crystal & space group & theory & E$_{form}$ [eV/atom] \\
\hline
Ta$_2$Zn$_3$Al$_3$ & Pmmm & r²SCAN & -0.2 \\